Simulation summary

With HISS, we obtain for a (110)-oriented surface of Ca3CuN2O in P4/mmm, #123 (7.4 Å film) a density of states within about 0.2 eV of the Fermi level of 0.328 states/eV per atom.